Computed values

LaBiSe3 [Cmcm] was studied in r²SCAN+rVV10, where its me* (DOS) equals 1.2 m_0, its CB effective density of states at 300 K equals 3.3e+19 per cm³, its energy separation to the next conduction band equals 0.00 eV, its effective mass of holes equals 0.28 m_0, its valence band DOS mass equals 0.26 m_0 and its effective DOS Nv (T = 300 K) equals 3.3e+18 per cm³.
Zr3Ba2O8 [C2/m] was studied in r²SCAN, where its me* (DOS) equals 2.2 m_0, its CB effective density of states at 300 K equals 8.4e+19 per cm³, its energy separation to the next conduction band equals 0.12 eV, its effective mass of holes equals 3.5 m_0, its valence band DOS mass equals 8.2 m_0 and its effective DOS Nv (T = 300 K) equals 5.9e+20 per cm³.